First-principles data

Formula, Space group, System, Theory, Remark, Result, measured
rhombohedral ClMg2Sb, R3m, -, r2SCAN meta-GGA, -, calculated band gap 0.92 eV, -
GeSe, -, "two-dimensional (2D) nanosheet, -1.5% biaxial strain in its plane", HSE06 hybrid DFT, -, electron affinity χ 3.14 eV, -
L12 AuPd3, -, -, DFT (PBEsol), without LO-TO splitting, ω_max(Γ) 209 1/cm, -
tetragonal Br3Ca2PSn, P4/mmm, -, r2SCAN meta-GGA, -, ΔEf -1.55 eV atom⁻¹, -
ScInN2, P4/mmm, -, r2SCAN meta-GGA, -, Voigt–Reuss–Hill shear modulus 126.5 GPa; modulus of elasticity (Hill average) 312.9 GPa; elastic stiffness c11 395.7 GPa; elastic stiffness c12 75.66 GPa; elastic stiffness c13 130.9 GPa, -
orthorhombic ordered Hf0.25Ti0.75, Imm2, -, DFT (PBE), -, N(E) within ~0.2 eV of EF 1.050 states/eV per atom; mean Fermi velocity ⟨vF⟩ 2.641 10⁵ m/s, -
MoSSe, -, "two-dimensional (2D) nanosheet, +1% biaxial strain in its plane", PET-OMAD-S (machine-learned potential), without LO-TO splitting, ω_max(Γ) 417 1/cm, -
cinnabar (HgS), P3221, -, GW (G0W0 from PBE), -, calculated min. direct gap 2.014 eV, band gap = 2.1 eV (red HgS)